Computed values

When Ge2Ta3 [#127] is calculated with PET-MAD-S 1.6 (machine-learned potential), the GH is 74.51 GPa, the VRH-averaged elastic modulus E is 195.9 GPa, the single-crystal elastic constant C11 is 259.2 GPa, the single-crystal elastic constant C12 is 161.7 GPa, the single-crystal elastic constant C13 is 128.3 GPa and the single-crystal elastic constant C33 is 235.5 GPa.
When Co5V4 [#139] is calculated with MEAM (force field), the GH is 56.67 GPa, the VRH-averaged elastic modulus E is 153.4 GPa, the single-crystal elastic constant C11 is 234.8 GPa, the single-crystal elastic constant C12 is 133.9 GPa, the single-crystal elastic constant C13 is 147.1 GPa and the single-crystal elastic constant C33 is 249.1 GPa.
When Sc2Fe3RuC2P2 [Cm] is calculated with PET-OMat-S (machine-learned potential), the GH is 85.44 GPa, the VRH-averaged elastic modulus E is 225.0 GPa, the ω_max(Γ) of the simulation cell is 973.0 1/cm, the mixing enthalpy with respect to Cmcm ScFe2CP and Cmcm ScRu2CP is 15.59 meV per atom, the VRH Poisson's ratio is 0.317 and the longitudinal wave speed cL in a polycrystal is 7.285 km s⁻¹.
When AlB2GaN4 [#156] is calculated with MACE-MPA-0 (machine-learned potential), the GH is 129.2 GPa, the VRH-averaged elastic modulus E is 329.9 GPa, the single-crystal elastic constant C11 is 421.2 GPa, the single-crystal elastic constant C12 is 155.9 GPa, the single-crystal elastic constant C13 is 110.3 GPa and the single-crystal elastic constant C33 is 644.2 GPa.